Compound  Space group  Case  Functional  Remark  E_ads per H atom (vs. ½ H2, negative = exothermic, ZPE excluded) [eV]
orthorhombic NiSi (nickel monosilicide)  Pnma  freestanding 1.28-nm-thick (100)-oriented thin film, 20 atomic layers, Si termination top and bottom, bulk-truncated d12(Si–Ni) = 0.87 Å, ordered H adatoms (5.4 nm⁻²) on the top face only  RPBE on rescaled r²SCAN geometries  not checked against measurements  -0.28